Calculated properties

the gas-phase reaction HfCl3(NHiPr) → HfCl3 + NHiPr | a collision-limit estimate on ωB97M-V//PBE0-D3(BJ) (remark: not checked against measurements) | upper bound on log10(k∞/s⁻¹) at 200 °C: -27.6 | upper bound on log10(k∞/s⁻¹) at 300 °C: -19.4 | upper bound on log10(k∞/s⁻¹) at 400 °C: -13.5
gas-phase reaction ZnH(CF3) → Zn(CF3) + H | a collision-limit estimate on PBE0-D3(BJ) (remark: not checked against measurements) | upper bound on log10(k∞/s⁻¹) at 200 °C: -17.8 | upper bound on log10(k∞/s⁻¹) at 300 °C: -11.8 | upper bound on log10(k∞/s⁻¹) at 400 °C: -7.6
gas-phase reaction ScPh3 → ScPh2 + Ph | a collision-limit estimate on PBE0-D3(BJ) (remark: not checked against measurements) | upper bound on log10(k∞/s⁻¹) at 200 °C: -16.6 | upper bound on log10(k∞/s⁻¹) at 300 °C: -10.2 | upper bound on log10(k∞/s⁻¹) at 400 °C: -5.7
the gas-phase reaction GeHMe3 → GeHMe2 + Me | a collision-limit estimate on PBE0-D3(BJ) (remark: not checked against measurements) | upper bound on log10(k∞/s⁻¹) at 200 °C: -17.1 | upper bound on log10(k∞/s⁻¹) at 300 °C: -10.8 | upper bound on log10(k∞/s⁻¹) at 400 °C: -6.4
the gas-phase reaction SeCl(NH2) → SeCl + NH2 | a collision-limit estimate on ωB97M-V//PBE0-D3(BJ) (remark: not checked against measurements) | upper bound on log10(k∞/s⁻¹) at 200 °C: -10.8 | upper bound on log10(k∞/s⁻¹) at 300 °C: -5.9 | upper bound on log10(k∞/s⁻¹) at 400 °C: -2.5
the gas-phase reaction SnCl3(NEtMe) → SnCl3 + NEtMe | a collision-limit estimate on r2SCAN-D4//PBE0-D3(BJ) (remark: not checked against measurements) | upper bound on log10(k∞/s⁻¹) at 200 °C: -3.9 | upper bound on log10(k∞/s⁻¹) at 300 °C: 0.2 | upper bound on log10(k∞/s⁻¹) at 400 °C: 3.1
gas-phase reaction Y(OMe)3 → Y(OMe)2 + OMe | a collision-limit estimate on ωB97M-V//PBE0-D3(BJ) (remark: not checked against measurements) | upper bound on log10(k∞/s⁻¹) at 200 °C: -33.3 | upper bound on log10(k∞/s⁻¹) at 300 °C: -24.4 | upper bound on log10(k∞/s⁻¹) at 400 °C: -18.2
gas-phase reaction Si(NMe2)3(OSiMe3) → Si(NMe2)3 + OSiMe3 | a collision-limit estimate on PBE0-D3(BJ) (remark: not checked against measurements) | upper bound on log10(k∞/s⁻¹) at 200 °C: -40.9 | upper bound on log10(k∞/s⁻¹) at 300 °C: -30.1 | upper bound on log10(k∞/s⁻¹) at 400 °C: -22.5
gas-phase reaction Ti(CH2Ph)Cl3 → TiCl3 + CH2Ph | a collision-limit estimate on ωB97M(2)//PBE0-D3(BJ) (remark: not checked against measurements) | upper bound on log10(k∞/s⁻¹) at 200 °C: -1.5 | upper bound on log10(k∞/s⁻¹) at 300 °C: 2.1 | upper bound on log10(k∞/s⁻¹) at 400 °C: 4.7
gas-phase reaction AlH2(nPr) → AlH2 + nPr | a collision-limit estimate on CCSD(T)//PBE0-D3(BJ) (remark: not checked against measurements) | upper bound on log10(k∞/s⁻¹) at 200 °C: -17.0 | upper bound on log10(k∞/s⁻¹) at 300 °C: -10.8 | upper bound on log10(k∞/s⁻¹) at 400 °C: -6.5
the gas-phase reaction LaCp3(NH3) → LaCp3 + NH3 | a collision-limit estimate on ωB97M-V//PBE0-D3(BJ) (remark: not checked against measurements) | upper bound on log10(k∞/s⁻¹) at 200 °C: 8.3 | upper bound on log10(k∞/s⁻¹) at 300 °C: 9.7 | upper bound on log10(k∞/s⁻¹) at 400 °C: 10.7
gas-phase reaction W(CO)5(py) → W(CO)5 + pyridine, py: pyridine | a collision-limit estimate on r2SCAN-D4//PBE0-D3(BJ) (remark: not checked against measurements) | upper bound on log10(k∞/s⁻¹) at 200 °C: 1.2 | upper bound on log10(k∞/s⁻¹) at 300 °C: 4.3 | upper bound on log10(k∞/s⁻¹) at 400 °C: 6.5
the gas-phase reaction SnCl4(NH3) → SnCl4 + NH3 | a collision-limit estimate on CCSD(T)//PBE0-D3(BJ) (remark: not checked against measurements) | upper bound on log10(k∞/s⁻¹) at 200 °C: 10.7 | upper bound on log10(k∞/s⁻¹) at 300 °C: 11.7 | upper bound on log10(k∞/s⁻¹) at 400 °C: 12.5
gas-phase reaction TeMe(NH2) → TeMe + NH2 | a collision-limit estimate on CCSD(T)//PBE0-D3(BJ) (remark: not checked against measurements; spin-orbit coupling is treated only roughly) | upper bound on log10(k∞/s⁻¹) at 200 °C: -6.3 | upper bound on log10(k∞/s⁻¹) at 300 °C: -2.1 | upper bound on log10(k∞/s⁻¹) at 400 °C: 0.8
the gas-phase reaction ScF2 → ScF + F | a collision-limit estimate on CCSD(T)//PBE0-D3(BJ) (remark: not checked against measurements; a ground state's spin is unsure) | upper bound on log10(k∞/s⁻¹) at 200 °C: -52.4 | upper bound on log10(k∞/s⁻¹) at 300 °C: -40.5 | upper bound on log10(k∞/s⁻¹) at 400 °C: -32.2
gas-phase reaction [Ca(OMe)2]2 → 2 Ca(OMe)2 | a collision-limit estimate on r2SCAN-D4//PBE0-D3(BJ) (remark: not checked against measurements) | upper bound on log10(k∞/s⁻¹) at 200 °C: -7.9 | upper bound on log10(k∞/s⁻¹) at 300 °C: -3.5 | upper bound on log10(k∞/s⁻¹) at 400 °C: -0.3
gas-phase reaction MoO2Cl2(py) → MoO2Cl2 + pyridine, py: pyridine | a collision-limit estimate on CCSD(T)//PBE0-D3(BJ) (remark: not checked against measurements) | upper bound on log10(k∞/s⁻¹) at 200 °C: 9.6 | upper bound on log10(k∞/s⁻¹) at 300 °C: 11.2 | upper bound on log10(k∞/s⁻¹) at 400 °C: 12.3
gas-phase reaction AlMe2(OiPr) → AlMe2 + OiPr | a collision-limit estimate on r2SCAN-D4//PBE0-D3(BJ) (remark: not checked against measurements) | upper bound on log10(k∞/s⁻¹) at 200 °C: -32.4 | upper bound on log10(k∞/s⁻¹) at 300 °C: -23.3 | upper bound on log10(k∞/s⁻¹) at 400 °C: -17.0
gas-phase reaction TaF2 → TaF + F | a collision-limit estimate on CCSD(T)//PBE0-D3(BJ) (remark: not checked against measurements; a ground state's spin is unsure; spin-orbit coupling is treated only roughly; the program warned about an electronic state) | upper bound on log10(k∞/s⁻¹) at 200 °C: -56.6 | upper bound on log10(k∞/s⁻¹) at 300 °C: -44.0 | upper bound on log10(k∞/s⁻¹) at 400 °C: -35.1
gas-phase reaction Zn(NEt2)2 → Zn(NEt2) + NEt2 | a collision-limit estimate on ωB97M(2)//PBE0-D3(BJ) (remark: not checked against measurements) | upper bound on log10(k∞/s⁻¹) at 200 °C: -14.2 | upper bound on log10(k∞/s⁻¹) at 300 °C: -8.1 | upper bound on log10(k∞/s⁻¹) at 400 °C: -3.8
gas-phase reaction Cu(acnac) → Cu + acnac, acnac: 4-methylamino-3-penten-2-onato | a collision-limit estimate on r2SCAN-D4//PBE0-D3(BJ) (remark: not checked against measurements) | upper bound on log10(k∞/s⁻¹) at 200 °C: -20.8 | upper bound on log10(k∞/s⁻¹) at 300 °C: -14.2 | upper bound on log10(k∞/s⁻¹) at 400 °C: -9.5
the gas-phase reaction [InH2(OMe)]2 → 2 InH2(OMe) | a collision-limit estimate on CCSD(T)//PBE0-D3(BJ) (remark: not checked against measurements) | upper bound on log10(k∞/s⁻¹) at 200 °C: -4.2 | upper bound on log10(k∞/s⁻¹) at 300 °C: -0.1 | upper bound on log10(k∞/s⁻¹) at 400 °C: 2.7
gas-phase reaction MoCp(CO)2(NO) → Mo(CO)2(NO) + Cp | a collision-limit estimate on CCSD(T)//PBE0-D3(BJ) (remark: not checked against measurements; a large T1 diagnostic; the program warned about an electronic state) | upper bound on log10(k∞/s⁻¹) at 200 °C: -38.5 | upper bound on log10(k∞/s⁻¹) at 300 °C: -28.1 | upper bound on log10(k∞/s⁻¹) at 400 °C: -20.8
the gas-phase reaction ZrCl3(NC4H8) → ZrCl3 + NC4H8, NC4H8: pyrrolidino | a collision-limit estimate on PBE0-D3(BJ) (remark: not checked against measurements) | upper bound on log10(k∞/s⁻¹) at 200 °C: -20.9 | upper bound on log10(k∞/s⁻¹) at 300 °C: -13.9 | upper bound on log10(k∞/s⁻¹) at 400 °C: -9.0
the gas-phase reaction InMe2F → InMe2 + F | a collision-limit estimate on ωB97M-V//PBE0-D3(BJ) (remark: not checked against measurements) | upper bound on log10(k∞/s⁻¹) at 200 °C: -39.2 | upper bound on log10(k∞/s⁻¹) at 300 °C: -29.4 | upper bound on log10(k∞/s⁻¹) at 400 °C: -22.5
gas-phase reaction SnMe3Cl → SnMe2Cl + Me | a collision-limit estimate on PBE0-D3(BJ) (remark: not checked against measurements) | upper bound on log10(k∞/s⁻¹) at 200 °C: -12.3 | upper bound on log10(k∞/s⁻¹) at 300 °C: -6.9 | upper bound on log10(k∞/s⁻¹) at 400 °C: -3.1
the gas-phase reaction Sc(vinyl)3 → Sc(vinyl)2 + vinyl | a collision-limit estimate on CCSD(T)//PBE0-D3(BJ) (remark: not checked against measurements) | upper bound on log10(k∞/s⁻¹) at 200 °C: -21.4 | upper bound on log10(k∞/s⁻¹) at 300 °C: -14.4 | upper bound on log10(k∞/s⁻¹) at 400 °C: -9.5
gas-phase reaction SnMeF3 → SnF3 + Me | a collision-limit estimate on ωB97M-V//PBE0-D3(BJ) (remark: not checked against measurements) | upper bound on log10(k∞/s⁻¹) at 200 °C: -15.0 | upper bound on log10(k∞/s⁻¹) at 300 °C: -9.2 | upper bound on log10(k∞/s⁻¹) at 400 °C: -5.1
gas-phase reaction TeMe(hmds) → TeMe + hmds, hmds: bis(trimethylsilyl)amido | a collision-limit estimate on CCSD(T)//PBE0-D3(BJ) (remark: not checked against measurements; spin-orbit coupling is treated only roughly) | upper bound on log10(k∞/s⁻¹) at 200 °C: -7.4 | upper bound on log10(k∞/s⁻¹) at 300 °C: -2.6 | upper bound on log10(k∞/s⁻¹) at 400 °C: 0.7
gas-phase reaction Mo(cod)(CO)4 → Mo(cod)(CO)3 + CO, cod: 1,5-cyclooctadiene | a collision-limit estimate on r2SCAN-D4//PBE0-D3(BJ) (remark: not checked against measurements) | upper bound on log10(k∞/s⁻¹) at 200 °C: 1.0 | upper bound on log10(k∞/s⁻¹) at 300 °C: 4.0 | upper bound on log10(k∞/s⁻¹) at 400 °C: 6.2
gas-phase reaction [Zn(OMe)2]2 → 2 Zn(OMe)2 | a collision-limit estimate on r2SCAN-D4//PBE0-D3(BJ) (remark: not checked against measurements) | upper bound on log10(k∞/s⁻¹) at 200 °C: 0.2 | upper bound on log10(k∞/s⁻¹) at 300 °C: 3.4 | upper bound on log10(k∞/s⁻¹) at 400 °C: 5.6
gas-phase reaction NiCl2(PMe3)2 → NiCl2(PMe3) + PMe3 | a collision-limit estimate on PBE0-D3(BJ) (remark: not checked against measurements; a ground state's spin is unsure) | upper bound on log10(k∞/s⁻¹) at 200 °C: 6.4 | upper bound on log10(k∞/s⁻¹) at 300 °C: 8.8 | upper bound on log10(k∞/s⁻¹) at 400 °C: 10.5